DFT results

HSE run on Ir₃Nb [P6₃/mmc, #194] finished: elastic constant C33 = 733.2 GPa, elastic constant C44 = 188.9 GPa, Poisson's ratio (Hill average) = 0.245, longitudinal speed of sound in a polycrystal = 5.843 km/s, transverse speed of sound in a polycrystal = 3.395 km/s, elastic Debye temperature = 458.9 K
GGA-PBEsol run on NbSr₂O₄ [I4/mmm, #139] finished: elastic constant C33 = 240.0 GPa, elastic constant C44 = 55.36 GPa, Poisson's ratio (Hill average) = 0.301, longitudinal speed of sound in a polycrystal = 6.396 km/s, transverse speed of sound in a polycrystal = 3.411 km/s, elastic Debye temperature = 466.9 K
GGA-PBEsol run on In₄AuNi₂ [R3̄m, #166] finished: elastic constant C33 = 141.6 GPa, elastic constant C44 = 45.78 GPa, Poisson's ratio (Hill average) = 0.362, longitudinal speed of sound in a polycrystal = 3.760 km/s, transverse speed of sound in a polycrystal = 1.751 km/s, elastic Debye temperature = 218.7 K
r²SCAN run on Pb2LaTaO6 [R-3] finished: elastic constant C33 = 146.5 GPa, elastic constant C44 = 50.22 GPa, Poisson's ratio (Hill average) = 0.327, longitudinal speed of sound in a polycrystal = 4.217 km/s, transverse speed of sound in a polycrystal = 2.136 km/s, elastic Debye temperature = 285.5 K
r²SCAN run on Zn₆Ba₅ [P6̄m2, #187] finished: elastic constant C33 = 37.85 GPa, elastic constant C44 = 12.16 GPa, Poisson's ratio (Hill average) = 0.306, longitudinal speed of sound in a polycrystal = 2.660 km/s, transverse speed of sound in a polycrystal = 1.408 km/s, elastic Debye temperature = 149.1 K
HSE run on AlScAgLiS₄ [I4̄, #82], with the lattice vectors of LiAgAlGaS₄ finished: elastic constant C33 = 65.57 GPa, elastic constant C44 = 18.83 GPa, Poisson's ratio (Hill average) = 0.400, longitudinal speed of sound in a polycrystal = 5.077 km/s, transverse speed of sound in a polycrystal = 2.075 km/s, elastic Debye temperature = 254.4 K
N12 run on YIn₃Sc₂N₆ [P3m1, #156] finished: elastic constant C33 = 345.7 GPa, elastic constant C44 = 86.02 GPa, Poisson's ratio (Hill average) = 0.265, longitudinal speed of sound in a polycrystal = 6.864 km/s, transverse speed of sound in a polycrystal = 3.882 km/s, elastic Debye temperature = 558.2 K
r²SCAN run on InCuSTe [R3m, #160] finished: elastic constant C33 = 98.76 GPa, elastic constant C44 = 19.00 GPa, Poisson's ratio (Hill average) = 0.363, longitudinal speed of sound in a polycrystal = 3.875 km/s, transverse speed of sound in a polycrystal = 1.799 km/s, elastic Debye temperature = 203.8 K